Computed values

DD-PBE0 on HSE06 geometries gives Cr on Al's site in wurtzite AlN [P63mc] (charge +2, spin 1/2, about Cs symmetry, nucleus: Al with 4 N at 1.87 to 1.97 Å, 3.16 Å from the atom with the most spin, mean of 2 alike) a quadrupole coupling constant C$_{Q}$(²⁷Al) of 8.01 MHz and a net spin within the atom's Voronoi cell of 0.005 electrons.
DD-PBE0 on HSE06 geometries predicts that Ca on Al's site next to a vacancy of O in alpha-Al2O3 [R-3c] (charge 0, spin 1/2, about C1 symmetry, nucleus: Al with 5 O at 1.80 to 1.97 Å, 2.91 Å from the atom with the most spin) has a quadrupole coupling constant C$_{Q}$(²⁷Al) of 3.79 MHz and a net spin within the atom's Voronoi cell of 0.161 electrons.